Task: estimate the DFT-r2SCAN result for Mg4NbPd5 [P4/mmm].
Answer: absorption of a small sphere in water (400 to 700 nm) 23 μm²/μm³ and absorption of a small sphere in water (700 to 1350 nm) 4.4 μm²/μm³

Q: What does DFT-r2SCAN give for La2Ni4InSi3 [#115]?
A: The absorption of a small sphere in water (400 to 700 nm) is 20 μm²/μm³ and the absorption of a small sphere in water (700 to 1350 nm) is 7.8 μm²/μm³.

Q: What does DFT-r2SCAN give for Zn2Ga10Sn [#69]?
A: The absorption of a small sphere in water (400 to 700 nm) is 2.9 μm²/μm³ and the absorption of a small sphere in water (700 to 1350 nm) is 0.79 μm²/μm³.

Q: What does DFT-r2SCAN give for La2Ir3AuGa4 [#115]?
A: The absorption of a small sphere in water (400 to 700 nm) is 17 μm²/μm³ and the absorption of a small sphere in water (700 to 1350 nm) is 5.6 μm²/μm³.

Q: What does DFT-r2SCAN give for Ca2Mg3Ni2 [#12]?
A: The absorption of a small sphere in water (400 to 700 nm) is 21 μm²/μm³ and the absorption of a small sphere in water (700 to 1350 nm) is 5.5 μm²/μm³.

Q: What does DFT-r2SCAN give for CaMg2Sn2 [#139]?
A: The absorption of a small sphere in water (400 to 700 nm) is 11 μm²/μm³ and the absorption of a small sphere in water (700 to 1350 nm) is 3.5 μm²/μm³.

Q: What does DFT-r2SCAN give for LaCu [#63]?
A: The absorption of a small sphere in water (400 to 700 nm) is 25 μm²/μm³ and the absorption of a small sphere in water (700 to 1350 nm) is 4.6 μm²/μm³.

Task: estimate the DFT-r2SCAN result for La2CuGa4Al3 [#115].
Answer: absorption of a small sphere in water (400 to 700 nm) 12 μm²/μm³ and absorption of a small sphere in water (700 to 1350 nm) 4.1 μm²/μm³

Q: What does DFT-r2SCAN give for AuSb2As [#166]?
A: The absorption of a small sphere in water (400 to 700 nm) is 4.6 μm²/μm³ and the absorption of a small sphere in water (700 to 1350 nm) is 0.98 μm²/μm³.

Q: What does DFT-r2SCAN give for Ba6O3NF2 [#12]?
A: The absorption of a small sphere in water (400 to 700 nm) is 5.9 μm²/μm³ and the absorption of a small sphere in water (700 to 1350 nm) is 24 μm²/μm³.

Q: What does DFT-r2SCAN give for Ti2Pd9Au [#123]?
A: The absorption of a small sphere in water (400 to 700 nm) is 9.3 μm²/μm³ and the absorption of a small sphere in water (700 to 1350 nm) is 2.7 μm²/μm³.

Task: estimate the r2SCAN+rVV10 result for LaSb3 [C2/m].
Answer: absorption of a small sphere in water (400 to 700 nm) 12 μm²/μm³ and absorption of a small sphere in water (700 to 1350 nm) 4.6 μm²/μm³